First-principles data

We ran r2SCAN on HSE06 geometries on a manganese substitutional on gallium in IGZO (InGaZnO4) [P2/m, monoclinic] (Ga and Zn ordered in rows, charge +2, spin 1, about Cs symmetry, nucleus: O with 1 Mn at 1.73 Å, 1 Ga at 2.04 Å and 1 Zn at 2.14 Å, 1.73 Å from the atom with the most spin, mean of 2 alike) and found that its nuclear quadrupole coupling constant of ¹⁷O is 6.80 MHz and its ∫(ρ↑ − ρ↓) dV over the atom's Voronoi cell is 0.035 electrons.
We ran r2SCAN on HSE06 geometries on an interstitial carbon atom in α-quartz silica (charge -1, spin 1/2, about C1 symmetry, nucleus: O with 2 Si at 1.61 to 1.63 Å, 2.87 Å from the atom with the most spin, the lower in isotropic coupling's size of 2 such) and found that its nuclear quadrupole coupling constant of ¹⁷O is -4.99 MHz and its ∫(ρ↑ − ρ↓) dV over the atom's Voronoi cell is 0.012 electrons.
When an interstitial iron atom in alpha-alumina (charge -1, spin 1/2, about C1 symmetry, nucleus: O with 3 Al at 1.73 to 1.87 Å, 2.77 Å from the atom with the most spin) is calculated with PBEsol on HSE06 geometries (remark: this charge is never the stable one; the sign means little, as η is near 1), the nuclear quadrupole coupling constant of ¹⁷O is 1.62 MHz.
We ran r2SCAN on HSE06 geometries on a calcium substitutional on indium in bixbyite indium oxide (charge 0, spin 1/2, on the In site with 6 O at a mean 2.18 Å, about C1 symmetry, nucleus: O with 4 In at 2.13 to 2.29 Å, 2.73 Å from the atom with the most spin) (remark: a lower, rearranged state exists) and found that its nuclear quadrupole coupling constant of ¹⁷O is -1.78 MHz and its ∫(ρ↑ − ρ↓) dV over the atom's Voronoi cell is 0.125 electrons.
When a fluorine substitutional on oxygen neighboring a fluorine substitutional on oxygen in monoclinic hafnium oxide (charge -1, spin 1/2, on the O site with 3 Hf at a mean 2.08 Å and the O site with 3 Hf at a mean 2.08 Å, about C1 symmetry, nucleus: O with 4 Hf at 2.13 to 2.19 Å, 2.18 Å from the atom with the most spin) is calculated with HSE (remark: the sign means little, as η is near 1), the nuclear quadrupole coupling constant of ¹⁷O is -1.08 MHz and the quadrupole asymmetry parameter is 0.95.
We ran r2SCAN on HSE06 geometries on interstitial Zr in monoclinic ZrO2 [P21/c] (charge -1, spin 1/2, about C1 symmetry, nucleus: O with 4 Zr at 2.14 to 2.26 Å, 2.15 Å from the atom with the most spin) (remark: the sign means little, as η is near 1) and found that its nuclear quadrupole coupling constant of ¹⁷O is -0.63 MHz.
When a hafnium–oxygen divacancy in ordered Hf0.5Zr0.5O2 [Pc, monoclinic] (polar orthorhombic phase, Hf and Zr in alternate (001) planes, charge -1, spin 1/2, on the O site with 2 Hf and 1 Zr at a mean 2.11 Å, about C1 symmetry, nucleus: O with 2 Zr at 2.10 Å, 1 O at 2.22 Å and 1 Hf at 2.70 Å, with the most spin) is calculated with r2SCAN on HSE06 geometries (remark: this charge is never the stable one), the nuclear quadrupole coupling constant of ¹⁷O is -10.1 MHz and the ∫(ρ↑ − ρ↓) dV over the atom's Voronoi cell is 0.640 electrons.
We ran r2SCAN on HSE06 geometries on the germanium vacancy in rutile germanium dioxide [P4_2/mnm, tetragonal] (charge 0, spin 1, about Cs symmetry, nucleus: O with 3 Ge at 1.83 to 1.90 Å, 4.49 Å from the atom with the most spin, mean of 2 alike) (remark: a lower, rearranged state exists; the state is in doubt; the ground state is unsure) and found that its nuclear quadrupole coupling constant of ¹⁷O is 7.36 MHz and its ∫(ρ↑ − ρ↓) dV over the atom's Voronoi cell is 0.011 electrons.
We ran r2SCAN on HSE06 geometries on a nitrogen substitutional on oxygen neighboring the oxygen vacancy in zircon-type hafnium silicate (charge +2, spin 1/2, about Cs symmetry, nucleus: O with 1 Si at 1.63 Å and 2 Hf at 2.13 to 2.28 Å, 2.9 Å from the atom with the most spin, mean of 2 alike) and found that its nuclear quadrupole coupling constant of ¹⁷O is -2.95 MHz and its ∫(ρ↑ − ρ↓) dV over the atom's Voronoi cell is 0.012 electrons.
We ran HSE on the lanthanum vacancy in hexagonal lanthanum oxide [P-3m1, trigonal] (charge 0, spin 1/2, about C1 symmetry, nucleus: O with 1 O at 1.33 Å and 5 La at 2.78 to 2.91 Å, 1.33 Å from the atom with the most spin) (remark: a lower, rearranged state exists; the state is in doubt; the sign means little, as η is near 1) and found that its nuclear quadrupole coupling constant of ¹⁷O is -13.8 MHz and its quadrupole asymmetry parameter is 0.97.